DFT results

Cu_5 cluster on TiN(111) with F at 100% of the next-layer N sites, lowest-energy isomer identified, without surface reaction; RPBE (remark: the same calculation in r2SCAN+rVV10 missed its lab check; the program warned about an electronic state; an idealized termination; the flat form isn't level); energy per atom to break the cluster up completely into isolated adatoms on the surface: 1.52 eV; binding energy of one atom to the rest of the adsorbed cluster, relative to an isolated adatom (positive if bound): 1.96 eV; energy per atom relative to the bulk metal: 1.51 eV; Eb = (E_slab + n E_atom − E_cluster/slab)/n: 1.53 eV; fragmentation energy into adsorbed clusters of 3 and 2 atoms: 1.94 eV
monolayer MoS₂ with an adsorbed Bi_2 cluster, lowest-energy isomer identified, without surface reaction; r2SCAN+rVV10 (remark: this method missed its lab check); energy per atom to break the cluster up completely into isolated adatoms on the surface: 1.01 eV; binding energy of one atom to the rest of the adsorbed cluster, relative to an isolated adatom (positive if bound): 2.02 eV; Eb = (E_slab + n E_atom − E_cluster/slab)/n: 1.33 eV
a 6-atom Co cluster on bare RuO2(110), lowest form found, unreacted with the surface; RPBE (remark: the same calculation in r2SCAN+rVV10 missed its lab check; the slab's magnetism may be an artefact); energy per atom to break the cluster up completely into isolated adatoms on the surface: 0.39 eV; binding energy of one atom to the rest of the adsorbed cluster, relative to an isolated adatom (positive if bound): 0.09 eV; energy per atom relative to the bulk metal: 1.00 eV; Eb = (E_slab + n E_atom − E_cluster/slab)/n: 3.35 eV
cluster of 2 Ta atoms on Si(111) terminated by a single H on each top Si atom, best structure found, including reacted configurations; rev-vdW-DF2 (remark: the same calculation in r2SCAN+rVV10 missed its lab check; it reacts with the surface, and a lower structure may well be missing); energy per atom to break the cluster up completely into isolated adatoms on the surface: 0.82 eV; energy per atom relative to the bulk metal: 2.71 eV; Eb = (E_slab + n E_atom − E_cluster/slab)/n: 5.54 eV
In_2/h-BN monolayer, lowest-energy isomer identified, without surface reaction; HSE06+D3(BJ)//r2SCAN+rVV10 (remark: the same calculation in r2SCAN+rVV10 missed its lab check); energy per atom to break the cluster up completely into isolated adatoms on the surface: 0.64 eV; binding energy of one atom to the rest of the adsorbed cluster, relative to an isolated adatom (positive if bound): 1.28 eV; Eb = (E_slab + n E_atom − E_cluster/slab)/n: 1.06 eV
Rh4 adsorbed on single-layer 1T-PtSe₂, lowest-energy isomer identified, without surface reaction; HSE06+D3(BJ)//r2SCAN+rVV10 (remark: the same calculation in r2SCAN+rVV10 missed its lab check; rests on an intact structure that is metastable against reacting with the surface); energy per atom to break the cluster up completely into isolated adatoms on the surface: 0.61 eV; Eb = (E_slab + n E_atom − E_cluster/slab)/n: 3.15 eV; fragmentation energy into adsorbed clusters of 2 and 2 atoms: 1.47 eV
a 2-atom Cu cluster on Co(0001), lowest form found, unreacted with the surface; r2SCAN+rVV10 (remark: this method missed its lab check); energy per atom to break the cluster up completely into isolated adatoms on the surface: 0.11 eV; binding energy of one atom to the rest of the adsorbed cluster, relative to an isolated adatom (positive if bound): 0.22 eV; energy per atom relative to the bulk metal: 0.65 eV; Eb = (E_slab + n E_atom − E_cluster/slab)/n: 3.49 eV
ZrN(100)-supported Ti_4 cluster (bare support), lowest-energy isomer identified, without surface reaction; PBEsol (remark: the same calculation in r2SCAN+rVV10 missed its lab check; its magnetic state differs between methods); energy per atom to break the cluster up completely into isolated adatoms on the surface: 1.15 eV; binding energy of one atom to the rest of the adsorbed cluster, relative to an isolated adatom (positive if bound): 2.29 eV; energy per atom relative to the bulk metal: 0.81 eV; Eb = (E_slab + n E_atom − E_cluster/slab)/n: 5.01 eV; fragmentation energy into adsorbed clusters of 2 and 2 atoms: 2.10 eV
a 6-atom Ru cluster on bare rutile TiO2(110), lowest form found, unreacted with the surface; HSE06+D3(BJ)//r2SCAN+rVV10 (remark: the same calculation in r2SCAN+rVV10 missed its lab check; depends on the slab's thickness); energy per atom to break the cluster up completely into isolated adatoms on the surface: 1.36 eV; Eb = (E_slab + n E_atom − E_cluster/slab)/n: 3.69 eV; fragmentation energy into adsorbed clusters of 4 and 2 atoms: 2.19 eV
AlN(101̄0)-supported Zn_4 cluster (bare support), lowest-energy isomer identified, without surface reaction; HSE06+D3(BJ)//r2SCAN+rVV10 (remark: the same calculation in r2SCAN+rVV10 missed its lab check); energy per atom to break the cluster up completely into isolated adatoms on the surface: 0.03 eV; Eb = (E_slab + n E_atom − E_cluster/slab)/n: 1.07 eV; fragmentation energy into adsorbed clusters of 2 and 2 atoms: 0.25 eV
a 5-atom Mn cluster on monolayer WS2, lowest form found, unreacted with the surface; PBEsol (remark: the same calculation in r2SCAN+rVV10 missed its lab check); energy per atom to break the cluster up completely into isolated adatoms on the surface: 1.29 eV; binding energy of one atom to the rest of the adsorbed cluster, relative to an isolated adatom (positive if bound): 1.96 eV; Eb = (E_slab + n E_atom − E_cluster/slab)/n: 2.31 eV
a 2-atom Cu cluster on bare Ge(100), with buckled dimers (p(2×2)), lowest form found, unreacted with the surface; HSE06+D3(BJ)//r2SCAN+rVV10 (remark: the same calculation in r2SCAN+rVV10 missed its lab check; an atom lies within the surface); energy per atom to break the cluster up completely into isolated adatoms on the surface: 0.42 eV; binding energy of one atom to the rest of the adsorbed cluster, relative to an isolated adatom (positive if bound): 0.83 eV; Eb = (E_slab + n E_atom − E_cluster/slab)/n: 2.98 eV
monolayer WSe₂ with an adsorbed Ti_2 cluster, lowest-energy isomer identified, without surface reaction; PBEsol (remark: the same calculation in r2SCAN+rVV10 missed its lab check); energy per atom to break the cluster up completely into isolated adatoms on the surface: 0.73 eV; binding energy of one atom to the rest of the adsorbed cluster, relative to an isolated adatom (positive if bound): 1.46 eV; energy per atom relative to the bulk metal: 2.99 eV; Eb = (E_slab + n E_atom − E_cluster/slab)/n: 2.83 eV
W_4 on β-Mo₂N-structured tetragonal W₂N(001), bare surface, lowest-energy isomer identified, without surface reaction; r2SCAN+rVV10 (remark: this method missed its lab check; rests on an intact structure that is metastable against reacting with the surface; the slab's magnetism may be an artefact; the surface is metastable, as it has a lower form); energy per atom to break the cluster up completely into isolated adatoms on the surface: 0.83 eV; binding energy of one atom to the rest of the adsorbed cluster, relative to an isolated adatom (positive if bound): 1.24 eV; energy per atom relative to the bulk metal: 1.72 eV; Eb = (E_slab + n E_atom − E_cluster/slab)/n: 6.63 eV; fragmentation energy into adsorbed clusters of 2 and 2 atoms: 2.00 eV
Sb_2 cluster adsorbed on Ru(0001), lowest-energy isomer identified, without surface reaction; RPBE (remark: the same calculation in r2SCAN+rVV10 missed its lab check); energy per atom to break the cluster up completely into isolated adatoms on the surface: 0.02 eV; binding energy of one atom to the rest of the adsorbed cluster, relative to an isolated adatom (positive if bound): 0.04 eV; Eb = (E_slab + n E_atom − E_cluster/slab)/n: 3.95 eV
a 2-atom Mo cluster on bare GaN(10-10), lowest form found, unreacted with the surface; r2SCAN+rVV10 (remark: this method missed its lab check); energy per atom to break the cluster up completely into isolated adatoms on the surface: 0.96 eV; binding energy of one atom to the rest of the adsorbed cluster, relative to an isolated adatom (positive if bound): 1.92 eV; energy per atom relative to the bulk metal: 2.42 eV; Eb = (E_slab + n E_atom − E_cluster/slab)/n: 3.57 eV
m-HfO₂(1̄11)-supported Sb_4 cluster (bare support), lowest-energy isomer identified, without surface reaction; PBEsol (remark: the same calculation in r2SCAN+rVV10 missed its lab check); energy per atom to break the cluster up completely into isolated adatoms on the surface: 1.50 eV; binding energy of one atom to the rest of the adsorbed cluster, relative to an isolated adatom (positive if bound): 2.00 eV; Eb = (E_slab + n E_atom − E_cluster/slab)/n: 2.77 eV; fragmentation energy into adsorbed clusters of 2 and 2 atoms: 1.79 eV
3-atom W cluster on β-Si₃N₄(101̄0) with 4.5 NH₂ and 4.5 NH per nm², lowest-energy isomer identified, without surface reaction; r2SCAN+rVV10 (remark: this method missed its lab check; may include a change of the surface itself; rests on an intact structure that is metastable against reacting with the surface); energy per atom to break the cluster up completely into isolated adatoms on the surface: 2.79 eV; binding energy of one atom to the rest of the adsorbed cluster, relative to an isolated adatom (positive if bound): 4.41 eV; energy per atom relative to the bulk metal: 4.51 eV; Eb = (E_slab + n E_atom − E_cluster/slab)/n: 3.84 eV
Sb_2 cluster on the clean distorted cubic TaN(100) surface, lowest-energy isomer identified, without surface reaction; RPBE (remark: the same calculation in r2SCAN+rVV10 missed its lab check; a soft, vacancy-free slab, unlike the real crystal); energy per atom to break the cluster up completely into isolated adatoms on the surface: 0.49 eV; binding energy of one atom to the rest of the adsorbed cluster, relative to an isolated adatom (positive if bound): 0.99 eV; Eb = (E_slab + n E_atom − E_cluster/slab)/n: 2.69 eV
monolayer MoTe₂ with an adsorbed Mo_2 cluster, lowest-energy isomer identified, without surface reaction; r2SCAN+rVV10 (remark: this method missed its lab check; an atom lies within the surface; includes the cost of raising sunken adatoms to the surface; rests on an intact structure that is metastable against reacting with the surface); energy per atom to break the cluster up completely into isolated adatoms on the surface: -1.26 eV; binding energy of one atom to the rest of the adsorbed cluster, relative to an isolated adatom (positive if bound): -2.53 eV
Ta_2/4H-SiC(0001) with each topmost Si atom capped by one H, best structure found, including reacted configurations; rev-vdW-DF2 (remark: the same calculation in r2SCAN+rVV10 missed its lab check; it reacts with the surface, and a lower structure may well be missing); energy per atom to break the cluster up completely into isolated adatoms on the surface: 1.28 eV; energy per atom relative to the bulk metal: 3.23 eV; Eb = (E_slab + n E_atom − E_cluster/slab)/n: 5.03 eV
Cu_3 on the (101) face of α-cristobalite SiO₂, single silanol number 4.9 OH/nm², lowest-energy isomer identified, without surface reaction; PBEsol (remark: the same calculation in r2SCAN+rVV10 missed its lab check; may include a change of the surface itself); energy per atom to break the cluster up completely into isolated adatoms on the surface: 1.25 eV; binding energy of one atom to the rest of the adsorbed cluster, relative to an isolated adatom (positive if bound): 1.25 eV; energy per atom relative to the bulk metal: 2.22 eV; Eb = (E_slab + n E_atom − E_cluster/slab)/n: 1.86 eV
2-atom Ni cluster on the hydroxylated α-Al₂O₃(0001) surface (bridging OH density 15.3 nm⁻²), lowest-energy isomer identified, without surface reaction; r2SCAN+rVV10 (remark: this method missed its lab check); energy per atom to break the cluster up completely into isolated adatoms on the surface: 0.85 eV; binding energy of one atom to the rest of the adsorbed cluster, relative to an isolated adatom (positive if bound): 1.69 eV; energy per atom relative to the bulk metal: 2.79 eV; Eb = (E_slab + n E_atom − E_cluster/slab)/n: 2.06 eV
4-atom W cluster on bare WC(0001), ending in W, lowest-energy isomer identified, without surface reaction; r2SCAN+rVV10 (remark: this method missed its lab check); energy per atom to break the cluster up completely into isolated adatoms on the surface: 0.71 eV; binding energy of one atom to the rest of the adsorbed cluster, relative to an isolated adatom (positive if bound): 1.68 eV; energy per atom relative to the bulk metal: 1.51 eV; Eb = (E_slab + n E_atom − E_cluster/slab)/n: 6.84 eV; fragmentation energy into adsorbed clusters of 2 and 2 atoms: 2.04 eV